Computed values

A 2D sheet of TaSe2 [R-3m] (number of layers: 1) was studied in r2SCAN+D3(BJ), where its mean NN distance equals 2.593 Å, its height difference Δz between the highest and lowest atoms equals 3.257 Å and its a equals 3.495 Å.

A (100) slab of Mg2Pd5Al [Pbam] (5.4 Å slab) was studied in vdW-DF2, where its workfunction equals 4.4 eV.

Na2ScSbS4 [P2/m] was studied in BLYP, where its cell volume per atom equals 23 Å³ per atom.

Within HSE06, a chlorine-on-selenium substitution (Cl(Se)) in ordered ScSe0.2S0.8 [R-3m] (1/4 substitution) is found to have a N(E) within ~0.4 eV of E_F of 0.432 states/eV per atom.

A (10-10) slab of Zr2V3Ir [P6_3/mmc] (13.3 Å slab) was studied in r2SCAN, where its N(E) within ~0.2 eV of E_F equals 1.113 states/eV per atom.

Cd2Hg2Se3Te [P1] was studied in PBEsol, where its computed energy gap between occupied and unoccupied states equals 0.000 eV.

Within HSE06, a copper-on-cobalt substitution (Cu(Co)) in Mo2Ir3Co3 [P-6m2] (1/9 substitution) is found to have a N(E) within ~0.4 eV of E_F of 0.352 states/eV per atom, an electron spin polarization in an energy window around E_F of 1.13 %, a net magnetic moment of the simulation cell (spin only) of 12.7 μ_B and a maximum local spin moment of 2.054 μ_B.

A sheet of CdGeBr4 [C2/m] (1 layer) was studied in HSE06 (remark: doubtful: it includes the strain energy of another functional's geometry), where its enthalpy of formation equals -0.8 eV per atom.

Within RS-DDH, Sb substituting for Pb in HPbOI [Pnma] (25% Sb) is found to have a computed maximum gap around the Fermi energy of 1.504 eV, a computed energy gap between occupied and unoccupied states of 1.504 eV, a net magnetic moment of the simulation cell (spin only) of 1 μ_B and a maximum local spin moment of 0.185 μ_B.

Within r2SCAN+D3(BJ), a silicon-on-nitrogen substitution (Si(N)) in In6NP5 [P3m1] (1/4 substitution) (remark: doubtful: the moment doesn't fit the electron count, so bands are partly filled on this k-mesh) is found to have a computed energy gap between occupied and unoccupied states of 0.000 eV.

CaCrMoO6 [Cm] was studied in r2SCAN, where its mean nearest-neighbour (NN) distance of chromium for a coordination number of 5 equals 1.858 Å and its mean nearest-neighbour (NN) distance of molybdenum for a coordination number of 5 equals 1.884 Å.

PdTl2Cl6 [Fm-3m] was studied in PBEsol (remark: doubtful), where its harmonic average of the effective mass of holes over crystal directions equals 1.775 mₑ.